{"formula": "RbNiCl3", "sg": "P63/mmc", "case": "(10-10) surface, ending in Rb over Cl", "xc": "r²SCAN+U", "magnetic moment within the atomic spheres of the uppermost Ni atoms [μB]": 1.67}
{"formula": "orthorhombic MgPd2PtO6", "sg": "Cmmm", "case": "Pt_Mg, atomic chemical potentials pinned by the products of host decomposition", "xc": "r²SCAN with HSE06 band edges", "defect formation energy at mid-gap [eV]": 1.46}